Simulation summary

Compound	Space group	Method	Remark	Energy of formation [eV per atom]
orthorhombic Hf2Ta2CN3	#65	r2SCAN	-	-1.3
AlNbO4	I-4m2	PBEsol	-	-2.8
cubic Ca4Ga6O13	#217	TM	-	-2.3
monoclinic YScIn2N4	#8	vdW-DF2	doubtful: it includes the strain energy of another functional's geometry	-0.8
orthorhombic ordered Hf0.75Ti0.25N	#25	OFR2	doubtful: it includes the strain energy of another functional's geometry	-1.9
monoclinic Cd2AuAg6Zn3	#12	HSE06	-	-0.1
cubic Sr2Au	#225	HSE06	doubtful: it includes the strain energy of another functional's geometry	-0.4
orthorhombic SnPb5Si2	#38	HSE06	-	0.3
Ag2LaZn3	P6/mmm	HSE06	doubtful: it includes the strain energy of another functional's geometry	-0.3
monoclinic ordered TiSi0.75Ge0.25	#8	r2SCAN	-	-0.7
trigonal Sn3S2Se4	#164	r²SCAN+rVV10	-	-0.5
orthorhombic Sc4As3Te	#65	MACE-MPA-0 (machine-learned potential)	-	-1.3
tetragonal In3P2Bi	#119	r²SCAN+D3(BJ)	doubtful: it includes the strain energy of another functional's geometry	-0.2
tetragonal Sr2LaNbO6	#87	r²SCAN+D3(BJ)	-	-3.3
tetragonal RhAlCu6	#123	HSE06	doubtful: it includes the strain energy of another functional's geometry	-0.1
trigonal Ta2ZrCN2	#156	OFR2	-	-1.2
tetragonal BeHg4Se5	#82	PBEsol	-	-0.3
tetragonal WRh6Sn	#123	LAK	doubtful: it includes the strain energy of another functional's geometry	-0.3
cubic ZrFeRhGa	#216	PBEsol	-	-0.6
MgCd2Te3	Cmc21	r2SCAN	-	-0.7
HfRe3S6Te2	P3m1	r²SCAN+D3(BJ)	-	-0.5
tetragonal AlLaZnIn2	#119	OFR2	-	-0.4
tetragonal BeOsPb	#107	PBEsol	-	0.4
Cs2CaBr2I2	I4/mmm	LDA	doubtful: it includes the strain energy of another functional's geometry	-2.1
trigonal RbLiPdF6	#149	PBEsol	-	-2.1
trigonal LuInAl2O6	#164	mBEEF	-	-3.0
hexagonal ScTa5	#189	PET-MAD-S 1.6 (machine-learned potential)	-	0.2
monoclinic Sr3PN	#8	LDA	doubtful: it includes the strain energy of another functional's geometry	-0.8
tetragonal LuGe2NbO8	#82	PBEsol	-	-2.4
cubic TiW2	#227	r²SCAN+rVV10	-	0.1
trigonal Mg2Zn4Se3Te3	#156	r²SCAN+rVV10	-	-0.8
tetragonal Mo2RhPt	#123	PET-OMAD-S (machine-learned potential)	-	-0.3